DFT results

formula  space group  method  result
Na4CoIr3S8  R-3m  r²SCAN  quadrupole coupling size (Ir) 210 MHz; highest NQR line (Ir) 111 MHz
K2Na3OsO6  C2/m  r²SCAN  quadrupole coupling size (Os) 319 MHz; highest NQR line (Os) 164 MHz
La4NiAu  P21/m  r²SCAN  quadrupole coupling size (Au) 326 MHz; highest NQR line (Au) 172 MHz
SrAuAl4  Cmcm  r²SCAN  quadrupole coupling size (Au) 49.5 MHz; highest NQR line (Au) 26.3 MHz
CsAuO  I4/mmm  r2SCAN+rVV10  quadrupole coupling size (Au) 602 MHz; highest NQR line (Au) 302 MHz
CaAuScTe3  P21/m  r2SCAN+rVV10  quadrupole coupling size (Au) 145 MHz; highest NQR line (Au) 77.2 MHz
Zr2Ir  I4/mcm  r²SCAN  quadrupole coupling size (Ir) 305 MHz; highest NQR line (Ir) 153 MHz
Ca2CuAuN  P21/m  r²SCAN  quadrupole coupling size (Au) 419 MHz; highest NQR line (Au) 217 MHz